Calculations on LaPd2AsP (P4/nmm) with r²SCAN yield a Pd–P nearest-neighbor distance of 2.38 Å, a Pd–As nearest-neighbor distance of 2.53 Å and a La–Pd nearest-neighbor distance of 3.24 Å.
Calculations on RaSrP6 (Cm) with r²SCAN yield a P–P nearest-neighbor distance of 2.18 Å, a Sr–P nearest-neighbor distance of 3.10 Å and a Ra–P nearest-neighbor distance of 3.22 Å.
With r2SCAN+rVV10, we obtain for Sn3Sb2Se (P2_1/c) a Sn–Se nearest-neighbor distance of 2.81 Å and a Sn–Sb nearest-neighbor distance of 2.99 Å.
Calculations on KTl2LuF6 (I4/m) with r²SCAN yield a Lu–F nearest-neighbor distance of 2.13 Å, a K–F nearest-neighbor distance of 2.55 Å and a Tl–F nearest-neighbor distance of 2.82 Å.
With r²SCAN, we obtain for Sc4AsSe3 (Cmmm) a Sc–As nearest-neighbor distance of 2.65 Å and a Sc–Se nearest-neighbor distance of 2.74 Å.
Calculations on Tl4TeSe2 (Cmcm) with r2SCAN+rVV10 yield a Tl–Se nearest-neighbor distance of 2.70 Å and a Tl–Te nearest-neighbor distance of 2.92 Å.
Calculations on AgSbS2 (Fdd2) with r²SCAN yield a Sb–S nearest-neighbor distance of 2.48 Å and an Ag–S nearest-neighbor distance of 2.62 Å.
With r2SCAN+rVV10, we obtain for Rb3NaTh2S6 (C2/m) a Th–S nearest-neighbor distance of 2.80 Å, a Na–S nearest-neighbor distance of 2.97 Å and a Rb–S nearest-neighbor distance of 3.24 Å.
With r²SCAN, we obtain for D0a NbPt3 a Nb–Pt nearest-neighbor distance of 2.77 Å and a Pt–Pt nearest-neighbor distance of 2.78 Å.
With r²SCAN, we obtain for Nb12ZnSn3 (Pmmm) a Nb–Nb nearest-neighbor distance of 2.52 Å, a Nb–Zn nearest-neighbor distance of 2.88 Å and a Nb–Sn nearest-neighbor distance of 2.93 Å.
Calculations on Al2Se3 (I4_1md) with r2SCAN+rVV10 yield an Al–Se nearest-neighbor distance of 2.34 Å.
Calculations on C20H24Cl2N8Ru (I4) with r2SCAN+rVV10 yield a C–H nearest-neighbor distance of 1.08 Å, a C–N nearest-neighbor distance of 1.32 Å, a Ru–N nearest-neighbor distance of 2.05 Å and a Ru–Cl nearest-neighbor distance of 2.37 Å.